| Formula | System | Theory | Remark | Result |
|---|---|---|---|---|
| S substituting for O near the interface of amorphous HfO<sub>2</sub> on single-layer MoS<sub>2</sub> | 1.4 Å from interface 2 in a-HfO<sub>2</sub>, coordinated by 3 Hf | TASK | one site in one model; the glass itself may hold the carrier; includes a wider rearrangement of the stack; its depth differs with its charge; the same calculation in HSE06 missed its lab check | thermodynamic charge transition level ε(+4/+2) relative to the valence band maximum of monolayer MoS<sub>2</sub> 0.70 eV |
| V_S–N complex near the a-SiO<sub>2</sub>/1L-MoS<sub>2</sub> interface | z = 1.5 Å into the MoS<sub>2</sub> monolayer, with z = 0 at interface 1 | HISS | one site in one model; one charge is only metastable; the same calculation in HSE06 missed its lab check | thermodynamic charge transition level ε(+1/0) relative to the valence band maximum of monolayer MoS<sub>2</sub> -0.03 eV |